Calculated properties

## GaFe4 (I4/m, #87)
DFT (r2SCAN) results
minimum Fe–Fe interatomic distance: 2.48 Å
first-neighbor distance r(Fe–Ga): 2.50 Å

## CdCaCs2I6 (P-3m1, #164)
r2SCAN+rVV10 results
first-neighbor distance r(Cd–I): 3.00 Å
first-neighbor distance r(Ca–I): 3.08 Å
first-neighbor distance r(Cs–I): 4.15 Å

## magnesium tungstate (MgWO4) (I4_1/amd, #141)
DFT (r2SCAN) results
first-neighbor distance r(W–O): 1.78 Å
first-neighbor distance r(Mg–O): 2.03 Å

## Ca(N3)2·2H2O (P2_1/c, #14)
r2SCAN+rVV10 results
first-neighbor distance r(O–H): 0.99 Å
minimum N–N interatomic distance: 1.15 Å
first-neighbor distance r(Ca–O): 2.46 Å

## InZr3S (C2/m, #12)
DFT (r2SCAN) results
first-neighbor distance r(Zr–S): 2.52 Å
minimum In–In interatomic distance: 2.76 Å

## TlLi2CsBr6 (P1, #1)
r2SCAN+rVV10 results
first-neighbor distance r(Li–Br): 2.45 Å
first-neighbor distance r(Tl–Br): 2.70 Å
first-neighbor distance r(Cs–Br): 3.57 Å

## Pu2NaF9 (Cc, #9)
r2SCAN+U results
first-neighbor distance r(Pu–F): 2.24 Å
first-neighbor distance r(Na–F): 2.33 Å

## LaSc7 (Fm-3m)
DFT (r2SCAN) results
first-neighbor distance r(La–Sc): 3.33 Å
minimum Sc–Sc interatomic distance: 3.33 Å

## Cu2SrBaO4 (Amm2, #38)
DFT (r2SCAN) results
first-neighbor distance r(Cu–O): 1.87 Å
first-neighbor distance r(Sr–O): 2.57 Å
first-neighbor distance r(Ba–O): 2.58 Å

## ScAg3F7 (Cm, #8)
DFT (r2SCAN) results
first-neighbor distance r(Sc–F): 2.04 Å
first-neighbor distance r(Ag–F): 2.24 Å

## Dy5Ge3B (P6_3/mcm, #193)
DFT (r2SCAN) results
first-neighbor distance r(Dy–B): 2.58 Å
first-neighbor distance r(Dy–Ge): 2.99 Å

## Sc3Ni4As4 (Pm)
DFT (r2SCAN) results
first-neighbor distance r(Ni–As): 2.32 Å
first-neighbor distance r(Sc–As): 2.68 Å
first-neighbor distance r(Sc–Ni): 2.70 Å

## Ga3Mg5Sr2 (P-4m2, #115)
DFT (r2SCAN) results
first-neighbor distance r(Mg–Ga): 2.73 Å
minimum Ga–Ga interatomic distance: 2.74 Å
minimum Mg–Mg interatomic distance: 3.04 Å
first-neighbor distance r(Sr–Ga): 3.36 Å

## PdY7S5 (Cmcm, #63)
DFT (r2SCAN) results
first-neighbor distance r(Y–S): 2.71 Å
first-neighbor distance r(Y–Pd): 2.87 Å

## Hg2Ag2KF7 (Imm2, #44)
DFT (r2SCAN) results
first-neighbor distance r(Hg–F): 2.20 Å
first-neighbor distance r(Ag–F): 2.34 Å
first-neighbor distance r(K–F): 2.67 Å

## Mn2Te3 (P2_1/m, #11)
DFT (r2SCAN) results
first-neighbor distance r(Mn–Te): 2.72 Å

## MnKBr2F (P4/mmm, #123)
r2SCAN+U+rVV10 results
first-neighbor distance r(Mn–F): 2.02 Å
first-neighbor distance r(Mn–Br): 2.73 Å
first-neighbor distance r(K–Br): 3.40 Å

## PdLa2Si (P2_1/m, #11)
DFT (r2SCAN) results
first-neighbor distance r(Pd–Si): 2.69 Å
first-neighbor distance r(La–Pd): 3.07 Å

## Ga2Ag6Y (P4/mmm, #123)
DFT (r2SCAN) results
minimum Ga–Ga interatomic distance: 2.39 Å
first-neighbor distance r(Ag–Ga): 2.61 Å
minimum Ag–Ag interatomic distance: 2.90 Å
first-neighbor distance r(Y–Ga): 3.19 Å

## K2Li2CeS4 (C2/m)
DFT (r2SCAN) results
first-neighbor distance r(Li–S): 2.42 Å
first-neighbor distance r(Ce–S): 2.73 Å
first-neighbor distance r(K–S): 3.28 Å

## MnKPO3F3 (P2_1/c, #14)
r2SCAN+U results
first-neighbor distance r(P–O): 1.50 Å
first-neighbor distance r(P–F): 1.58 Å
first-neighbor distance r(Mn–F): 1.83 Å
first-neighbor distance r(K–F): 2.64 Å

## Al3AgPd4La2 (P-4m2, #115)
DFT (r2SCAN) results
first-neighbor distance r(Pd–Al): 2.49 Å
first-neighbor distance r(Pd–Ag): 2.68 Å
first-neighbor distance r(La–Pd): 3.27 Å

## Rb2Cu2HfTe4 (C222)
r2SCAN+rVV10 results
first-neighbor distance r(Cu–Te): 2.65 Å
first-neighbor distance r(Hf–Te): 2.71 Å
first-neighbor distance r(Rb–Te): 3.73 Å

## Pd2AgTe6 (C2/m, #12)
r2SCAN+rVV10 results
first-neighbor distance r(Pd–Te): 2.66 Å
first-neighbor distance r(Ag–Te): 2.84 Å

## Sn2Ir2La (I4/mmm, #139)
DFT (r2SCAN) results
minimum Ir–Ir interatomic distance: 2.50 Å
first-neighbor distance r(Ir–Sn): 2.70 Å
first-neighbor distance r(La–Ir): 3.41 Å

## AgKRb2O2 (Pnnm, #58)
r2SCAN+rVV10 results
first-neighbor distance r(Ag–O): 2.02 Å
first-neighbor distance r(Rb–O): 2.71 Å
first-neighbor distance r(K–O): 2.81 Å

## C4H20N4O6P2Zn (P2_1/c, #14)
r2SCAN+rVV10 results
first-neighbor distance r(H–O): 0.98 Å
first-neighbor distance r(N–H): 1.02 Å
first-neighbor distance r(H–C): 1.09 Å
first-neighbor distance r(P–O): 1.51 Å
first-neighbor distance r(N–Zn): 2.12 Å

## Cu2Ba2TeSF2 (P4mm, #99)
DFT (r2SCAN) results
first-neighbor distance r(Cu–S): 2.46 Å
first-neighbor distance r(Ba–F): 2.62 Å
first-neighbor distance r(Cu–Te): 2.65 Å

## Pt3Al2 (P-3m1)
DFT (r2SCAN) results
first-neighbor distance r(Pt–Al): 2.51 Å

## Ir6RuNi (P4/mmm, #123)
DFT (r2SCAN) results
minimum Ir–Ir interatomic distance: 2.69 Å
first-neighbor distance r(Ni–Ir): 2.69 Å
first-neighbor distance r(Ru–Ir): 2.69 Å

## DyLi2SbS4 (P2/m, #10)
DFT (r2SCAN) results
first-neighbor distance r(Li–S): 2.71 Å
first-neighbor distance r(Dy–S): 2.73 Å
first-neighbor distance r(Sb–S): 2.74 Å

## Ra3Nb2S7 (I4/mmm)
r2SCAN+rVV10 results
first-neighbor distance r(Nb–S): 2.43 Å
first-neighbor distance r(Ra–S): 3.20 Å